Simulation summary

Formula, Space group, Functional, Result
K4SnGeSe2Te2, Pm, PET-OMat-S+D3(BJ) (machine-learned potential), arithmetic mean of the Voigt and Reuss shear moduli 7.78 GPa; modulus of elasticity (Hill average) 20.15 GPa; VRH Poisson's ratio 0.295; aggregate compressional wave velocity V_P 2.789 km s⁻¹; transverse acoustic velocity v_T in polycrystalline form 1.503 km s⁻¹; Debye temperature Θ_D from the average sound velocity 150.3 K
HgZn2CdTe4, Pm, PET-OMAD-S (machine-learned potential), arithmetic mean of the Voigt and Reuss shear moduli 16.80 GPa; modulus of elasticity (Hill average) 44.68 GPa; maximum phonon frequency at Γ (simulation cell) 181.5 cm⁻¹; ΔE_mix vs. Pmm2 HgZn3Te4 and Pmm2 HgCd3Te4 2.994 meV per atom; VRH Poisson's ratio 0.329; aggregate compressional wave velocity V_P 3.217 km s⁻¹
BaSrB2Se5, P1, MACE-MPA-0 (machine-learned potential), arithmetic mean of the Voigt and Reuss shear moduli 7.77 GPa; modulus of elasticity (Hill average) 20.34 GPa; VRH Poisson's ratio 0.310; aggregate compressional wave velocity V_P 2.704 km s⁻¹; transverse acoustic velocity v_T in polycrystalline form 1.420 km s⁻¹; Debye temperature Θ_D from the average sound velocity 150.9 K
TiNbMoAl, P4mm, MACE-MPA-0 (machine-learned potential), arithmetic mean of the Voigt and Reuss shear moduli 68.78 GPa; modulus of elasticity (Hill average) 179.5 GPa; c11 268.4 GPa; c12 119.6 GPa; c13 101.4 GPa; c33 212.7 GPa